DFT results

Formula, Symmetry, Theory, Result
ilmenite-type manganese metagermanate, -, r2SCAN+U, "MFP above which phonons contribute half of κ_L at 300 K from the Boltzmann transport equation with r²SCAN+U 56.0 nm; four-phonon contribution to the total scattering rate of heat-carrying phonons at 300 K (BTE, r2SCAN+U) 6.0 %"
BaCuO₂ (barium cuprate), Cmcm, r2SCAN+U, "MFP above which phonons contribute half of κ_L at 300 K from the Boltzmann transport equation with r²SCAN+U 37.9 nm; four-phonon contribution to the total scattering rate of heat-carrying phonons at 300 K (BTE, r2SCAN+U) 4.9 %"
Bi2MnScO6, C2/c, r2SCAN+U, "MFP above which phonons contribute half of κ_L at 300 K from the Boltzmann transport equation with r²SCAN+U 13.2 nm; four-phonon contribution to the total scattering rate of heat-carrying phonons at 300 K (BTE, r2SCAN+U) 15.8 %"
CuGa₅O₈, F-43m, r2SCAN+U, "MFP above which phonons contribute half of κ_L at 300 K from the Boltzmann transport equation with r²SCAN+U 45.1 nm; four-phonon contribution to the total scattering rate of heat-carrying phonons at 300 K (BTE, r2SCAN+U) 11.0 %"
Gd₂MoO₆, C2/c, r2SCAN+U, "MFP above which phonons contribute half of κ_L at 300 K from the Boltzmann transport equation with r²SCAN+U 25.8 nm; four-phonon contribution to the total scattering rate of heat-carrying phonons at 300 K (BTE, r2SCAN+U) 5.0 %; fraction of bulk lattice thermal conductivity retained at a grain size of 50 nm (300 K, r2SCAN+U) 70.3 %"
BaCu₂O₃, Cmmm, r2SCAN+U, "MFP above which phonons contribute half of κ_L at 300 K from the Boltzmann transport equation with r²SCAN+U 20.7 nm; four-phonon contribution to the total scattering rate of heat-carrying phonons at 300 K (BTE, r2SCAN+U) 7.1 %"
spinel manganese dioxide, -, r2SCAN+U, "MFP above which phonons contribute half of κ_L at 300 K from the Boltzmann transport equation with r²SCAN+U 113.4 nm; four-phonon contribution to the total scattering rate of heat-carrying phonons at 300 K (BTE, r2SCAN+U) 2.0 %"
Co₂(CO₃)(OH)₂, P2₁/c, r2SCAN+U, "MFP above which phonons contribute half of κ_L at 300 K from the Boltzmann transport equation with r²SCAN+U 18.4 nm; four-phonon contribution to the total scattering rate of heat-carrying phonons at 300 K (BTE, r2SCAN+U) 14.1 %; fraction of bulk lattice thermal conductivity retained at a grain size of 50 nm (300 K, r2SCAN+U) 70.4 %"
NiMnV4O12, C2, r2SCAN+U, "MFP above which phonons contribute half of κ_L at 300 K from the Boltzmann transport equation with r²SCAN+U 8.6 nm; four-phonon contribution to the total scattering rate of heat-carrying phonons at 300 K (BTE, r2SCAN+U) 24.0 %"
triclinic bismuth nickelate, -, r2SCAN+U, "MFP above which phonons contribute half of κ_L at 300 K from the Boltzmann transport equation with r²SCAN+U 42.9 nm; four-phonon contribution to the total scattering rate of heat-carrying phonons at 300 K (BTE, r2SCAN+U) 5.8 %; fraction of bulk lattice thermal conductivity retained at a grain size of 50 nm (300 K, r2SCAN+U) 59.5 %"
CuCrO₄ (copper(II) chromate), P-1, r2SCAN+U, "MFP above which phonons contribute half of κ_L at 300 K from the Boltzmann transport equation with r²SCAN+U 19.2 nm; four-phonon contribution to the total scattering rate of heat-carrying phonons at 300 K (BTE, r2SCAN+U) 14.4 %"
CdNi2O4, I41/amd, r2SCAN+U, MFP above which phonons contribute half of κ_L at 300 K from the Boltzmann transport equation with r²SCAN+U 36.7 nm; four-phonon contribution to the total scattering of heat-carrying phonons at 300 K (r2SCAN+U) 3.5 %